Simulation summary

When the transition state for N diffusion into Mo(100) (θ_N = 1.3 atoms/nm², between the lowest energy minima in the depth ranges 0–2.15 Å and 2.15–4.3 Å) is calculated with rev-vdW-DF2, the perpendicular height of nitrogen measured from the outermost atoms of the clean surface is -3.85 Å, the shortest d(N–Mo) is 1.95 Å and the partial charge on N from Bader analysis is -1.34 e.

When one NH3 molecule in amorphous TiSi2O6 network (solute at rest in its lowest-energy site in one amorphous cell, centred 2.26 Å from the nearest atom of the solute-free host, minimum solute–host separation r(H–O) = 1.79 Å) is calculated with r2SCAN+rVV10 (remark: a learned potential made the glass; bonds of the glass change), the harmonic wavenumber ν̃ of the highest-frequency guest mode in a rigid glass matrix is 3500 cm⁻¹, the 2nd highest harmonic eigenfrequency of the guest with the glass immobilised is 3430 cm⁻¹, the 3rd highest harmonic normal-mode frequency of the gas species with the glass network fixed is 3260 cm⁻¹, the guest harm. vib. freq. (4th highest, glass fixed) is 1640 cm⁻¹, the guest harm. vib. freq. (5th highest, glass fixed) is 1610 cm⁻¹ and the guest harm. vib. freq. (6th highest, glass fixed) is 1320 cm⁻¹.

When one impact of a neutral 50 eV Kr atom on fluorinated monoclinic HfO2(-111) surface with 18.3 F atoms per nm² (0° incidence (along the normal), aimed 0.1 Å from the top Hf atom, passing an F 1.8 Å above the top at 0.54 Å and an Hf at the top at 0.10 Å, slab temperature 0 K) is calculated with RPBE on r2SCAN geometries (remark: not checked against measurements; one trajectory, not a mean), the net energy change of the relaxed slab plus any departed species at rest, relative to the pristine slab and the free projectile is 7.36 eV.

We ran ωB97X-D3(BJ) on an intermediate of the gas-phase ligand exchange MoO2F2 + Al(N(CH3)2)3 → MoO2(N(CH3)2)F + Al(N(CH3)2)2F (singlet, with both the reactant and the product bonds) and found that its r(Al–F) for the bond made in the reaction is 1.77 Å and its Al–F Mayer BO (bond made in the reaction) is 0.67.

We ran PBEsol on a single Cr adatom at an A step (with a square microfacet) of Rh(111) (remark: the same calculation in r2SCAN+rVV10 missed its lab check on metal adatoms) and found that its adsorption energy at the step foot, relative to the free atom (negative = bound) is -4.661 eV.

When the gas-phase ligand exchange SiF2(CH3)2 + Al(CH3)3 → SiF(CH3)3 + Al(CH3)2F is calculated with transition-state theory with Eckart tunneling on ωB97M-V//ωB97X-D3(BJ) (remark: not checked against measurements), the common logarithm of the high-pressure limiting rate coefficient in cm³ molecule⁻¹ s⁻¹ at 100 °C is -23.6, the common logarithm of the high-pressure limiting rate coefficient in cm³ molecule⁻¹ s⁻¹ at 200 °C is -21.8, the common logarithm of the high-pressure limiting rate coefficient in cm³ molecule⁻¹ s⁻¹ at 300 °C is -20.7 and the common logarithm of the high-pressure limiting rate coefficient in cm³ molecule⁻¹ s⁻¹ at 400 °C is -19.8.

We ran r2SCAN with half a core hole on an O atom (neighbours Ga at 1.83 Å (which has 5 O), Ga at 1.92 Å (5 O), In at 2.16 Å (6 O)) in amorphous indium-gallium oxide (1:5 In:Ga) (defect-free, melt-quenched sample 4, broadened by 1 eV, energy scale aligned to the experimental peak of ZnO) (remark: such values missed their lab check; a learned potential made the glass) and found that its onset energy of the oxygen K-edge NEXAFS spectrum at the 0.25 Mb level is 532.38 eV, its O K-edge XAS centroid (528–548 eV) is 539.27 eV, its X-ray absorption peak energy E_p (O K edge, 1st of 3 peaks) is 534.3 eV, its O K-edge NEXAFS peak energy (2nd peak out of 3) is 539.4 eV and its O K-edge photoabsorption peak location (no. 3 of 3) is 541.7 eV.

We ran HSE06 ΔSCF on r2SCAN geometries on a random atom in amorphous In-Ga-Zn oxide (In:Ga:Zn = 1:2:1) (defect-free) (remark: not checked against measurements; a learned potential made the glass) and found that its average Zn 2p chemical shift from the mean zinc binding energy in the defect-free film (16 sites) is -0.03 eV, its lowest Zn 2p core-level shift among 16 sites, relative to the mean Zn 2p binding energy of the defect-free film is -0.46 eV, its maximum ΔE_B(Zn 2p) over 16 sites, referenced to the mean for Zn in the defect-free film is 0.64 eV, its 1σ of the Zn 2p CLS (N = 16 sites) is 0.29 eV, its site-averaged Zn 2p CLS in 4-fold oxygen coordination (12 sites, site BE minus mean Zn BE in the defect-free film) is 0.02 eV and its site-averaged Zn 2p CLS in 5-fold oxygen coordination (3 sites, site BE minus mean Zn BE in the defect-free film) is -0.26 eV.

We ran r2SCAN on Al incorporated on the Ga sublattice complexed with B incorporated on the Ga sublattice in wurtzite gallium mononitride (charge +1, Cs symmetry, local vibrational mode: the 7th highest of 10 found about its light atoms, in a phonon gap) (remark: its lab check passed, but had no case like this; further local modes may be missing) and found that its Δω_harm (¹¹B→¹⁰B at defect B) is 3.1 cm⁻¹.

We ran B3LYP-D4/C-PCM on IM3 in the aqueous-phase reaction of OH⁻ with the Ge-Si bond of GeH2F-SiH3 (SiGe cluster model) (3 further explicit waters, etchant at 1 mol/L, associative path; at this point: with the bond broken and a new group on the center) and found that its d(Ge–Si) for the bond to the leaving group is 4.470 Å.

When Co incorporated on the Ti sublattice in anatase (titanium(IV) oxide) (charge +2, spin 3/2, about C1 symmetry, nucleus: Ti with 6 O at 1.86 to 2.32 Å, 3.13 Å from the atom with the most spin) is calculated with r2SCAN on HSE06 geometries (remark: a lower, rearranged state exists), the spin density integrated over the atom's Voronoi cell is -0.017 electrons.

When surface reaction W(CH3)6* → W(CH3)5* + CH3* over Si-terminated tetragonal WSi2(112) pre-covered by 6.4 Cl atoms per square nanometre (A = 1.24 nm²) is calculated with harmonic transition-state theory on optB88-vdW//rev-vdW-DF2 (remark: the same calculation in rev-vdW-DF2 missed its lab check on clean surfaces' barriers; the layer has a lower arrangement that the search missed; the surface itself rearranges; the layer rearranges into a higher form than its reference, and a lower one may exist; may include a further rebuilding of the surface; any barrier to entering the layer is left out; no saddle, as the path falls straight to the products; may be too fast, as any rise to the separated fragments isn't counted; further bonds break past the saddle), the common logarithm of the reaction probability per surface collision from the gas phase at 300 °C, layer blocking not included is -0.3.

We ran DD-PBE0 on the Cl dopant at the O site of amorphous In-Zn-O with cation ratio In:Zn = 1:5 (remark: a learned potential made the glass; not checked against measurements; some sites trap no further electrons; some of its traps are shallow in r2SCAN, and may ionise in a larger cell) and found that its site-to-site standard deviation of the +1/-1 thermodynamic transition level is 0.50 eV.

We ran r2SCAN on r2SCAN+rVV10 geometries on the reaction Si-H + NH3 → Si-NH2 + H2 of one molecule with one Si-H bond in amorphous Si:H at 10 at.% H concentration (cell composition H12Si108) (reacting bond 1.5 Å long, chosen for a low transition-state energy, attacked atom Si bonded to H (1.50 Å) and three Si (2.35, 2.36, 2.38 Å), leaving atom H bonded to 1 Si) (remark: not checked against measurements; a learned potential made the glass; other bonds change too; some cells of the glass have a lower form) and found that its insertion energy of the intact molecule from the gas phase to a site beside the bond in the empty glass is -0.90 eV.

When the F-43m InAs host with scandium incorporated at 1.56% of the indium lattice positions (2.8×10²⁰ cm⁻³) (without spin-orbit coupling, r2SCAN+rVV10 cell size and shape kept as before doping, periodically spaced neutral dopants) is calculated with r2SCAN (remark: not checked against measurements), the number of free charge carriers in the host bands per impurity atom is 0.00.

When the reaction HCOOH* → CHOH* + O* on Ru(0001) precovered with 1.3 dmpd per nm² (1.59 nm² cell, dmpd: 2,4-dimethylpentadienyl) is calculated with harmonic transition-state theory on optB88-vdW//rev-vdW-DF2 (remark: the same calculation in rev-vdW-DF2 missed its lab check on clean surfaces' barriers; any barrier to entering the layer is left out), the common logarithm of the reaction probability per surface collision from the gas phase at 300 °C, layer blocking not included is -2.6.

When K incorporated on the Bi sublattice in rhombohedral dibismuth triselenide in R-3m, no. 166 (using elemental reference phases for the atomic chemical potentials) is calculated with HSE06 (remark: not checked against measurements), the defect formation energy at mid-gap is -0.43 eV, the equilibrium charge state for a mid-gap Fermi level is -2 e, the formation energy in the 0 charge state with the Fermi level at the valence band maximum is -0.04 eV and the formation energy in the -2 charge state with the Fermi level at the valence band maximum is 0.41 eV.

When ZnO (wurtzite), Zr content 2.08% of cation sites, compensating cation vacancies 2.08% of cation sites (zero pressure, single Zn46ZrO48 SQS realization, lowest switching path found with all atoms free to move independently, 48 f.u.) is calculated with HSE06 on r2SCAN+rVV10 geometries (remark: not checked against measurements), the polarization reversal barrier is 42.7 meV per formula unit.

We ran HSE06 on Al incorporated on the Si sublattice complexed with Ge incorporated on the Si sublattice in 4H-carborundum (h-site Si next to h-site Si, N↑ − N↓ equivalent to 1 μB with defect charge 0 and 0 μB with defect charge -1) (remark: the pair isn't bound at some charges; from an extrapolated curve; such values missed their lab check) and found that its reorganisation energy λ for q = 0, starting at the q = -1 equilibrium geometry is 0.14 eV and its S_HR in charge state 0, from the geometry of charge state -1 is 1.9.

We ran a mean-field microkinetic model on optB88-vdW//rev-vdW-DF2 (worse than guessing on published processes) on thermal ALD of Pt on Pt(111) from Pt(acac)2, then CH3CH2OH (doses: 10 Pa for 2 s then 100 Pa for 10 s, with 5 s purges, acac: acetylacetonate) (remark: this model missed its lab check; the model has no sink for the precursor's carbon, so any that stays limits growth; no growth of Pt, with solid C favoured; that may be false, as this functional puts deposition too far uphill) and found that its net number of Pt atoms deposited per unit area per cycle at 100 °C is 0.00 atoms/nm², its net number of Pt atoms deposited per unit area per cycle at 200 °C is 0.00 atoms/nm² and its net number of Pt atoms deposited per unit area per cycle at 300 °C is 0.0056 atoms/nm².

When the recoil ejection of O from the surface of monoclinic ZrO2(001), bare and reconstructed (O atom 1.62 Å below the topmost atom, with 3 O-Zr bonds to the surface, recoil along the outward surface normal, 1.07 nm² cell, 0 K) is calculated with r2SCAN molecular dynamics (remark: not checked against measurements), the estimated residual outward kinetic energy of O after escape, for a recoil energy of 12.44 eV is 0.14 eV and the estimated residual outward kinetic energy of O after escape, for a recoil energy of 13.71 eV is 2.05 eV.

When an O atom (bonded to 2 Ge at 1.73 to 1.79 Å with an angle of 134°; 3.4 Å from the defect's centre; 0.6 Å into the amorphous GeO2 from the interface) at a Ge dangling bond (backed by three Ge) (charge -1; 0.5 Å into the Ge from the interface) in a stack of GeO2/Ge(110) is calculated with HSE06 ΔSCF (remark: atoms' shifts narrowly missed their lab check; one small model of the interface), the O 1s BE shift vs. the same atom without the defect is -0.43 eV.

When the sublimation HgI2(s) → HgI2(g) (layered structure, space group P42/nmc, 2 formula units per primitive cell) is calculated with rev-vdW-DF2 (remark: this method missed its lab check on differences between like compounds; the volume may be wrong, to judge by measurements), the ΔE_ZPE (gas minus crystal) is -0.9 kJ mol⁻¹.

We ran rev-vdW-DF2 on Pd-substituted Cu(111) (one host atom replaced in the top layer) and found that its perpendicular height of palladium measured from the outermost atoms of the clean surface is 0.09 Å, its off-centre displacement of the palladium atom is 0.09 Å, its shortest d(Pd–Cu) is 2.58 Å, its partial charge on Pd from Bader analysis is -0.36 e and its maximum displacement of the host atoms is 0.04 Å.